Simulation summary

PrLuO3 perovskite | DFT (PBE) | mean atomic volume: 14.8 Å³ per atom